Calculated properties

crystal & system & theory & remark & result \\
\hline
β-Si3N4(0001) with 6.0 NH2 and 6.0 NH per nm² & C atom (in C2H7AlN; bonded to 3 H and C) of the adsorbed product of the step N-AlEt2* + NH3 → N-AlEt(NH2)* + C2H6 (earlier: AlEt3 monomer binds at N-H and loses Et as C2H6), coverage 0.67 per nm² & r²SCAN ΔSCF on r²SCAN+rVV10 geometries & not checked against measurements; the product may have lower forms & shift in carbon 1s binding energy from that of carbon bonded to 3 H and one C in the gas-phase AlEt3 monomer -1.35 eV; initial-state part of the C 1s shift (relative to C bonded to 3 H and C in gaseous AlEt3) -0.36 eV; final-state (screening) part of the C 1s shift (relative to C bonded to 3 H and C in gaseous AlEt3) -0.99 eV \\
bare AlN(10-10) & C atom (bonded to 2 H, O and C) of intact adsorbed EtOH, coverage 1.08 per nm² & HSE06 ΔSCF on r²SCAN+rVV10 geometries & not checked against measurements; at best metastable, as a reacted form is lower & core-level C 1s binding-energy shift (relative to C bonded to 2 H, O and C in gaseous EtOH) 0.06 eV \\
pristine CoSi$_{2}$(111) terminated by a complete Si–Co–Si triple layer & C atom (bonded to 2 H, C and Al; one of 2 alike) of intact adsorbed AlEt3, surface coverage 0.91 nm⁻² & PBEsol ΔSCF on r²SCAN+rVV10 geometries & not checked against measurements; at best metastable, as a reacted form is lower & core-level C 1s binding-energy shift (relative to C bonded to 2 H, C and Al in gaseous AlEt3, after adding the adsorbate-free surface's work function) -1.26 eV \\
bare Mo(110) & C atom (bonded to H, O and C, and to Mo of the surface) of intact adsorbed benzaldehyde, coverage 0.89 per nm² & r²SCAN ΔSCF on r²SCAN+rVV10 geometries & not checked against measurements & core-level C 1s binding-energy shift (relative to C bonded to H, O and C in gaseous benzaldehyde, after adding the adsorbate-free surface's work function) -2.68 eV; initial-state part of the C 1s shift (relative to C bonded to H, O and C in gaseous benzaldehyde, after adding the adsorbate-free surface's work function) 0.73 eV; final-state (screening) part of the C 1s shift (relative to C bonded to H, O and C in gaseous benzaldehyde, after adding the adsorbate-free surface's work function) -3.41 eV \\
clean W(110) surface & C atom (bonded to 3 H and N; one of 3 alike) of intact adsorbed NMe3, surface coverage 0.88 nm⁻² & RPBE ΔSCF on r²SCAN+rVV10 geometries & not checked against measurements & core-level C 1s binding-energy shift (relative to C bonded to 3 H and N in gaseous NMe3, after adding the adsorbate-free surface's work function) -0.87 eV \\
amorphous Al$_{2}$O$_{3}$ with a surface fluorine density of 7.2 nm⁻² & C atom (bonded to H and 2 C) of intact adsorbed acetylacetone (enol), surface coverage 0.90 nm⁻² & HSE06 ΔSCF on r²SCAN+rVV10 geometries & not checked against measurements; one small patch, and a learned potential made the glass; the surface is metastable, as it has a lower form & ΔE$_{B}$(C 1s) relative to gas-phase acacH (C bonded to H and 2 C) 1.03 eV \\
hydroxylated α-cristobalite SiO$_{2}$(101) (single silanols, 4.9 OH/nm²) & C atom (in C6H18HfN3; bonded to 2 H, N and C; one of 2 alike) of the adsorbed product of the step O-Hf(NEtMe)3* + NH3 → O-Hf(NH2)(NEtMe)2* + HNEtMe (earlier: Hf(NEtMe)4 binds at O-H and loses NEtMe as HNEtMe), surface coverage 0.61 nm⁻² & HSE06 ΔSCF on r²SCAN+rVV10 geometries & not checked against measurements; the product may have lower forms & C 1s XPS peak shift in binding energy, referenced to C with bonds to 2 H, N and C in Hf(NEtMe)4 vapour -0.17 eV \\
OH/H-terminated Si(100)-(2×1) (one of each per dimer, all OH on the same side of the dimer row) & C atom (in a molecule with no bond to the surface; bonded to 3 H and C) of intact adsorbed EtOH, surface coverage 0.85 nm⁻² & r²SCAN ΔSCF on r²SCAN+rVV10 geometries & not checked against measurements & core-level C 1s binding-energy shift (relative to C bonded to 3 H and C in gaseous EtOH) -1.23 eV; initial-state part of the C 1s shift (relative to C bonded to 3 H and C in gaseous EtOH) 0.10 eV; final-state (screening) part of the C 1s shift (relative to C bonded to 3 H and C in gaseous EtOH) -1.33 eV \\
bare amorphous InGaZnO4 & C atom (in C4H10Al; bonded to 2 H, C and Al; C-C 1.53 Å, C-Al 1.97 Å) of reacted AlEt3 (split into C4H10Al (on O) and C2H5 (on Ga)), coverage 0.86 per nm² & PBEsol ΔSCF on r²SCAN+rVV10 geometries & not checked against measurements; one small patch, and a learned potential made the glass; other products may be lower & C 1s core-level shift vs. C bonded to 2 H, C and Al in gas-phase Al(C2H5)3 -0.71 eV \\
SiO2 on 4H-SiC(1-100) & C atom (bonded to 1 O at 1.47 Å and 3 Si at 1.87 to 1.90 Å; 1.1 Å into the 4H-SiC from the interface) in a stack & r²SCAN ΔSCF on HSE06 geometries & atoms' shifts narrowly missed their lab check; one small model of the interface & C 1s BE shift (reference: mean peak position inside the 4H-SiC) 1.51 eV \\
hydroxylated monoclinic ZrO$_{2}$($\bar{1}$11) surface (4.5 bridging OH/nm²) & C atom (in C4H9S; bonded to 3 H and C) of reacted BuSH (split into C4H9S (on Zr) and H (on O)), surface coverage 0.75 nm⁻² & HSE06 ΔSCF on r²SCAN+rVV10 geometries & not checked against measurements; other products may be lower & core-level C 1s binding-energy shift (relative to C bonded to 3 H and C in gaseous BuSH) -1.48 eV \\
bare monoclinic HfO2(-111) & C atom (in C2H6N; bonded to 3 H and N; C-N 1.48 Å) of the adsorbed product of the step SiMe3(NMe2) → SiMe3* + NMe2*, coverage 0.76 per nm² & r²SCAN ΔSCF on r²SCAN+rVV10 geometries & not checked against measurements; the product may have lower forms & XPS chemical shift of C 1s with respect to C bonded to 3 H and one N in gaseous (dimethylamino)trimethylsilane -0.43 eV; initial-state C 1s binding-energy shift vs. C bound to 3 H and N in gas-phase (dimethylamino)trimethylsilane (DMATMS) 1.08 eV; final-state contribution to the C 1s core-level shift relative to C bonded to 3 H and N in gas-phase SiMe3(NMe2) -1.51 eV \\
bare, unpassivated (001) surface of the C54 polymorph of TiSi$_{2}$ & C atom (bonded to 3 H and C, and to Ti of the surface; one of 2 alike) of intact adsorbed GaEt3, surface coverage 0.64 nm⁻² & r²SCAN ΔSCF on r²SCAN+rVV10 geometries & not checked against measurements; the thin slab distorts; the surface is metastable, as it has a lower form; at best metastable, as a reacted form is lower & C 1s binding energy shift relative to C bonded to 3 H and C in gas-phase triethylgallium, after adding the work function of the adsorbate-free surface -1.56 eV; initial-state part of the C 1s shift (relative to C bonded to 3 H and C in gaseous GaEt3, after adding the adsorbate-free surface's work function) 0.90 eV; final-state (screening) part of the C 1s shift (relative to C bonded to 3 H and C in gaseous GaEt3, after adding the adsorbate-free surface's work function) -2.46 eV \\
(2×2) phase of fcc-site O on Ir(111) at 1/4 ML coverage & C atom (in C14H17Ru; bonded to H, 2 C and Ru; one of 8 alike) of the adsorbed product of the step Ru(EtCp)2 → C14H17Ru* + H* (Ru(EtCp)2 dissociates at a C-H bond of an ethyl's CH3), surface coverage 0.98 nm⁻² & PBEsol ΔSCF on r²SCAN+rVV10 geometries & not checked against measurements; the product may have lower forms; the hole is probably overscreened in this small cell; a charge-transfer final state, so the main line may lie higher & C 1s core-level shift (CLS), vacuum-aligned by adding the adsorbate-free surface's work function, referenced to C bonded to H, 2 C and Ru in an isolated Ru(EtCp)2 molecule (heavy-neighbour distances 1.43, 1.43 and 2.18 Å) 0.14 eV \\
Ru(0001), with a quarter layer of O in hcp hollows (2×2) & C atom (bonded to O and 2 C, and to Ru of the surface) of intact adsorbed hexafluoroacetylacetone (enol), coverage 0.99 per nm² & RPBE ΔSCF on r²SCAN+rVV10 geometries & not checked against measurements & core-level C 1s binding-energy shift (relative to C bonded to O and 2 C in gaseous Hhfac, 1.23, 1.43 and 1.54 Å from its heavy neighbours, after adding the adsorbate-free surface's work function) -3.65 eV \\
TiN(111) with a complete O monolayer at the would-be N positions and 1/3 ML of H bound to O & C atom (in C4H12N, which has no bond to the surface; bonded to 2 H and 2 C; one of 2 alike) of reacted BuNH2 (turned into C4H12N (with H from the slab, with no bond to the surface)), surface coverage 1.08 nm⁻² & PBEsol ΔSCF on r²SCAN+rVV10 geometries & not checked against measurements; an idealized termination; other products may be lower; the hole is probably overscreened in this small cell; a charge-transfer final state, so the main line may lie higher & core-level C 1s binding-energy shift (relative to C bonded to 2 H and 2 C in gaseous BuNH2, 1.52 and 1.52 Å from its heavy neighbours, after adding the adsorbate-free surface's work function) -0.58 eV \\
4H-CSi & B in an interstitial position, 4H polytype, charge +1, atom: C with 1 B at 1.74 Å and 4 Si at 1.93 to 1.97 Å, 1.7 Å from the defect & PBEsol ΔSCF on r²SCAN geometries & such values missed their lab check & C 1s core-level shift relative to the same site in the perfect crystal 1.38 eV; C 1s XPS chemical shift vs. the mean of all carbon sites in the defect-free crystal 1.35 eV \\
RuAl(110) (clean surface) & C atom (bonded to O and Mo, and to 2 Ru of the surface) of intact adsorbed Mo(CO)6, surface coverage 1.00 nm⁻² & RPBE ΔSCF on r²SCAN+rVV10 geometries & not checked against measurements; at best metastable, as a reacted form is lower & C 1s core-level shift (work function of the adsorbate-free surface added) with respect to C bound to O and Mo in gaseous molybdenum hexacarbonyl -3.06 eV \\
clean Cu(111) surface & C atom (in C3H7Cl2Si; bonded to 2 H and 2 C) of reacted Si(nPr)Cl3 (split into C3H7Cl2Si (on Cu) and Cl (on Cu)), surface coverage 1.14 nm⁻² & PBEsol ΔSCF on r²SCAN+rVV10 geometries & not checked against measurements; other products may be lower & core-level C 1s binding-energy shift (relative to C bonded to 2 H and 2 C in gaseous Si(nPr)Cl3, after adding the adsorbate-free surface's work function) -1.83 eV \\
bare NiSi(010), in the setting Pnma, whose b is the shortest axis & C atom (bonded to 2 H, C and S) of intact adsorbed EtSH, coverage 0.89 per nm² & r²SCAN ΔSCF on r²SCAN+rVV10 geometries & not checked against measurements; the thin slab distorts; the surface is metastable, as it has a lower form; at best metastable, as a reacted form is lower & core-level C 1s binding-energy shift (relative to C bonded to 2 H, C and S in gaseous EtSH, after adding the adsorbate-free surface's work function) -1.27 eV; initial-state part of the C 1s shift (relative to C bonded to 2 H, C and S in gaseous EtSH, after adding the adsorbate-free surface's work function) 1.06 eV; final-state (screening) part of the C 1s shift (relative to C bonded to 2 H, C and S in gaseous EtSH, after adding the adsorbate-free surface's work function) -2.33 eV \\